Simulation summary

## CaCu5-type Fe5Th (20-21)
r2SCAN results
surface energy: 2.03 J/m²

## Ir16Sr7LiO48 (0001) [P31m, No. 157]
r2SCAN results
surface energy: 0.65 J/m²

## Be3ZnLiAsTe3 (0001) [P3m1, No. 156]
r2SCAN results
remark: may be polar
surface energy: 0.65 J/m²

## Li2CaGeO4 (lithium calcium germanate) [I-42m, No. 121], (0 0 1)-oriented surface, same orientation, cut at a different position
r2SCAN results
remark: may be polar
surface energy: 2.12 J/m²